With revTPSS, we obtain for Yb<sub>2</sub>SO (space group P4/mmm) a mixing enthalpy with respect to Fm-3m YbO and Fm-3m YbS of 357.2 meV per atom.